First-principles data

PET-OMat-S (machine-learned potential) run on BiSc₃N (Pm3̄m), at the lattice parameters of Sc₃InN finished: bulk modulus B = 101 GPa
DFT-PBEsol run on Lu₂CN₂O₂ (P6₃/mmc) (remark: doubtful: the cell is unstable against strain in DFT) finished: bulk modulus B = 138 GPa
MACE-MPA-0 (machine-learned potential) run on BaSrLi2P2 (P-3m1) finished: bulk modulus B = 46 GPa
MACE-MPA-0 (machine-learned potential) run on Cr₃Ti₂Hf₂N₇ (R3m) finished: bulk modulus B = 233 GPa
DFT-PBEsol run on Cu₇Rh₂ (P3̄1m) finished: bulk modulus B = 195 GPa
DFT-r2SCAN run on Zr₃B₂ (P4/mbm) finished: bulk modulus B = 149 GPa
SevenNet-0 (machine-learned potential) run on BaKAs (P6̄2m) finished: bulk modulus B = 23 GPa
DFT-r2SCAN run on Si₃O₄ (Pbam) finished: bulk modulus B = 166 GPa
WC run on Mg2Y3Al (P-3m1) finished: bulk modulus B = 52 GPa
DFT-PBEsol run on GeSi7 (P-4m2) finished: bulk modulus B = 91 GPa
HSE12s run on NbCrMo₂N₄ (P3̄m1) finished: bulk modulus B = 350 GPa
rev-vdW-DF2 run on Ba2CdSeO6 (Fm-3m) finished: bulk modulus B = 122 GPa
SevenNet-0 (machine-learned potential) run on PdIrHf (Cmcm) (remark: doubtful: it relaxed to a cell whose proportions differ from the given one's by over 8%) finished: bulk modulus B = 182 GPa
MACE-MPA-0 (machine-learned potential) run on Cu₄PtNi₃ (P2/m) finished: bulk modulus B = 167 GPa
DFT-HSE06 run on Ru₂BaSbP (I4mm), at the lattice parameters of BaRu₂AsP finished: bulk modulus B = 108 GPa
DFT-r2SCAN run on Sc4RhAu2Ga (R-3m) finished: bulk modulus B = 113 GPa
DFT-r2SCAN run on AlW5 (C2/m) finished: bulk modulus B = 269 GPa
DFT-r2SCAN run on CMn₂ (P3̄m1) finished: bulk modulus B = 114 GPa
DFT-r2SCAN run on GaPd₃Ca₂ (R3̄m) finished: bulk modulus B = 95 GPa
MACE-MPA-0 (machine-learned potential) run on Sc4ZrS (C2/c) finished: bulk modulus B = 65 GPa
DFT-PBEsol run on Al₄GaN₂As₃ (I4̄m2) finished: bulk modulus B = 103 GPa
DFT-PBEsol run on Co₅Hf (Cmmm) finished: bulk modulus B = 210 GPa
DFT-PBEsol run on Fe₃Ta₂Nb (P4/mmm) finished: bulk modulus B = 233 GPa
Stillinger-Weber (force field) run on CdHg4S2Se3 (Imm2) finished: bulk modulus B = 58 GPa